Computed values

rev-vdW-DF2 gives the IrHCl2 adsorbate on Ir(111) (remark: some starts fell apart, so it may be short-lived) a shortest bond from adsorbate Ir to surface Ir of 2.49 Å, a shortest bond from adsorbate Cl to surface Ir of 2.40 Å, a shortest bond from adsorbate H to surface Ir of 1.82 Å, a longest Ir-Cl bond length within the adsorbate of 2.45 Å and a Ir-H bond length within the adsorbate of 1.71 Å.